Computed values

1. Ca2Al2Te2S3 in P-3m1: HSE calculated least direct gap 3.46 eV, calculated band gap with spin-orbit coupling 2.91 eV